DFT results

RbRaTeI (space group F-43m) | r2SCAN | magnetization M 0.00 μB per atom
DyNiGe3 (space group Cmmm) | r2SCAN (remark: 4f moments left out) | magnetization M 0.00 μB per atom
LiBaCl3 (space group R-3c) | r2SCAN+rVV10 | magnetization M 0.00 μB per atom
ZnSiTe3 (space group Pcca) | r2SCAN+rVV10 | magnetization M 0.00 μB per atom
Nb2RhC (space group P6_3/mmc) | r2SCAN | magnetization M 0.00 μB per atom
L21 Fe2CrAl | r2SCAN | magnetization M 0.00 μB per atom; vs observed: saturation moment per atom 0.417 μB (L2_1)
O3N2H6S (space group R3) | r2SCAN+D4 | magnetization M 0.00 μB per atom
Gd2AlGe2 (space group P4/mbm) | r2SCAN | magnetization M 0.00 μB per atom
CsMoP2Te7 (space group C2) | r2SCAN | magnetization M 0.00 μB per atom
MgVMoO4 (space group C222_1) | r2SCAN+U | magnetization M 0.00 μB per atom
ReP2O7 (space group R-3) | r2SCANh | magnetization M 0.00 μB per atom
CoO2 (space group P-62c) | r2SCAN+U | magnetization M 0.00 μB per atom